{"formula": "gas-phase reaction of Pt(CH3)2(CO) with HI giving the oxidative-addition product PtH(CH3)2I(CO)", "xc": "ωB97X-D3(BJ)", "remark": "a species has a lower, rearranged form", "charge on the platinum centre in the product by Hirshfeld partitioning [e]": 0.37}